We ran rev-vdW-DF2 on W-substituted C54-TiSi₂(131) (one Ti site, 4.6 Å below the Si/Ti-terminated surface) (axes a < b < c) and found that its distance from W to the nearest Ti is 3.18 Å.